Computed values

1. BaTeS3 in Pnma: r2SCAN meta-GGA E_f -1.07 eV/atom
2. Na₃AsSe₃ in P2₁3, cubic: r2SCAN+rVV10 E_f -0.95 eV/atom
3. Nb₆SbTe in Pm3̄, cubic: r2SCAN meta-GGA E_f -0.31 eV/atom
4. TlNbO₄ in P2/c, monoclinic: HSE06 hybrid DFT E_f -1.87 eV/atom
5. InSnF₅ in P2/c, monoclinic: r2SCAN meta-GGA E_f -2.63 eV/atom
6. Na₂CuVO₄ in Pc, monoclinic: r2SCAN meta-GGA E_f -2.03 eV/atom
7. Li₂ZnOsO₆ in R3, rhombohedral: r2SCAN+rVV10 E_f -1.52 eV/atom
8. Sr₂BiAlO₆ in Fm3̄m, cubic: r2SCAN meta-GGA E_f -2.47 eV/atom
9. Cu₁₆Zn₈Ge₇TeS₃₂ in P4̄, tetragonal: r2SCAN meta-GGA E_f -0.52 eV/atom
10. Zn16ReP7N24 in Cm: r2SCANh E_f -0.49 eV/atom
11. Hf₄Sn₂C₃ in P3̄m1, trigonal, spin polarisation off: r2SCAN meta-GGA E_f -0.81 eV/atom
12. RhPt₅Ge₂ in P1̄, triclinic: r2SCAN meta-GGA E_f -0.33 eV/atom
13. CuAlSiTe4 in I-4: r2SCAN+rVV10 E_f -0.26 eV/atom
14. Pt₄Ge in P3m1, trigonal: r2SCAN+rVV10 E_f -0.04 eV/atom
15. CsBaHf₄Sb₄N₂ in P4/mmm, tetragonal: r2SCAN meta-GGA E_f -1.11 eV/atom
16. B20 RuGe in P2₁3, cubic: r2SCAN meta-GGA E_f -0.27 eV/atom
17. GaClF₂ in C2/m, monoclinic: r2SCAN+rVV10 E_f -2.37 eV/atom
18. SiC3 in I-42d: r2SCAN+rVV10 E_f 0.31 eV/atom
19. Ba₅In₂Ga₂Sn₄Br₂ in R3̄m, rhombohedral: r2SCAN+rVV10 E_f -1.03 eV/atom
20. GeV₂O₄(OH)₂ in Pnma, orthorhombic: r2SCAN+U E_f -1.97 eV/atom
21. rock-salt ZnO in Fm3̄m, cubic: HSE06 hybrid DFT E_f -1.41 eV/atom [observed: ZnO (hexagonal, P63mc): formation enthalpy -350.5 kJ/mol (298 K)]
22. WMoSe₂S₂ in P6̄m2, hexagonal: r2SCAN+rVV10 E_f -0.82 eV/atom
23. NaCu₃Ga₂Nb₂O₁₂ in Pn3̄, cubic: r2SCAN meta-GGA E_f -1.91 eV/atom
24. ZrVSi in P4/nmm: r2SCAN meta-GGA E_f -0.81 eV/atom
25. BeGeAs₂ in Pna2₁, orthorhombic: r2SCAN+rVV10 E_f -0.23 eV/atom
26. FeAl in P2₁/m, monoclinic, spin polarisation off: r2SCAN meta-GGA E_f 0.02 eV/atom [observed: FeAl (B2, Pm-3m): formation enthalpy -50 kJ/mol]
27. AgCu₃O₄ in P6̄m2, hexagonal: r2SCAN meta-GGA E_f -0.58 eV/atom
28. Hf3BiSe in P4/nmm: rev-vdW-DF2 E_f -0.51 eV/atom
29. GaSBr in R3m, rhombohedral: HSE06+D3 E_f -0.86 eV/atom
30. YTiSi in I4/mmm, tetragonal: r2SCAN meta-GGA E_f -0.73 eV/atom
31. InGaTeO₆ in P4₂nm, tetragonal: r2SCAN+rVV10 E_f -1.66 eV/atom
32. HgFe2O4 in Fd-3m: r2SCAN+rVV10 E_f -1.27 eV/atom